Calculated properties

formula; system; method; remark; infrared intensity (per cell, field normal to the surface) [km/mol]
α-cristobalite SiO₂(101) surface with 4.9 single silanol groups per nm²; band of the O-H stretch of hydrogen-bonded OH bonded to Si (2 modes per cell) at the reacting site before the step Hf-O-H* + ZrCl4 → Hf-O-ZrCl3* + HCl (earlier: HfCl4 binds at O-H and loses Cl as HCl, then H2O replaces the grafted group's Cl with OH, releasing HCl (three times)), simulation cell of 1.6 nm²; rev-vdW-DF2; not checked against measurements; 440
otherwise H-terminated Si(110); "band of the bend of SiH bonded to Si (mixed with the bend of SiH bonded to three Si; one mode per cell) at the reacting site after the step SiH2CH3* → SiH* + CH4(g) (at two bonded surface atoms (Si-SiH2CH3 and Si-H)), simulation cell of 1.3 nm²"; r²SCAN+rVV10; "not checked against measurements; this method's intensities are noisy on Si and Ge, and weak ones by twofold or more; the product may have lower forms"; 0.3